Calculations on tetragonal TiGeO$_{4}$ in I4$_{1}$/a with HSE06 yield a mass per unit volume of 5.445 g cm⁻³, a ⟨d$_{NN}$⟩ of 1.802 Å, a unit cell dimension a of 4.675 Å, a c-axis lattice parameter of 10.30 Å and an average distance d$_{avg}$ from Ti to the 8 nearest atoms of 2.101 Å.
Calculations on the (10-10) surface of IrNi in R-3m (5.3 Å film) with PBEsol yield a total magnetic moment per atom of 0.18 μB per atom.
With PBEsol, we obtain for orthorhombic Fe$_{2}$MoMn in Immm a total magnetic moment per atom of 1.24 μB per atom.
With PBEsol, we obtain for Zn substituting for Al (Zn$_{\mathrm{Al}}$) in Zr$_{3}$AlC$_{2}$ MAX phase (1 in 6) a ΔE$_{sub}$ of 0.81 eV.
With r²SCAN, we obtain for the (111) surface of Y2Ni6B in Fm-3m (8.9 Å film) a mean density of states in a window of roughly ±0.2 eV centred on E$_{F}$ of 0.508 states/eV per atom.
With HSE06+D3, we obtain for an atomically thin sheet of monoclinic Sn$_{2}$Se$_{3}$Te in Pm (2 layers) a computed electronic band gap of 0.44 eV.
Calculations on Ta substituting for Nb (Ta$_{\mathrm{Nb}}$) (15-fold site) in rhombohedral Nb$_{6}$Zn$_{7}$ in R$\bar{3}$m (1 in 24) with r²SCAN yield a ΔE$_{sub}$ of 0.02 eV.
With r2SCAN+rVV10+SOC, we obtain for Ru substituting for Nb (Ru$_{\mathrm{Nb}}$) in A15 Nb$_{3}$Si in Pm$\bar{3}$n (1 in 24) a ΔE$_{sub}$ of -0.82 eV.
Calculations on a tetragonal TiTe$_{4}$(110) slab in P4/mcc (18.2 Å film) with WC (remark: doubtful: it includes the strain energy of another functional's geometry) yield a surface energy σ of 0.29 J m-2.
With r2SCAN+SOC, we obtain for a neutral vacancy on the Au sublattice (V$_{\mathrm{Au}}$) in tetragonal Y$_{4}$Rh$_{3}$Au in P4/mmm (32-atom cell) a mean density of states in a window of roughly ±0.4 eV centred on E$_{F}$ of 0.548 states/eV per atom.
Calculations on an atomically thin sheet of rhombohedral HfS$_{2}$ in R$\bar{3}$m (1 layer) with evGW0@PBEsol yield a computed minimum direct energy gap of 3.850 eV.
Calculations on an atomically thin sheet of monoclinic Al$_{2}$S$_{2}$Se in C2/m (1 layer) with HISS yield a computed minimum direct energy gap of 4.104 eV.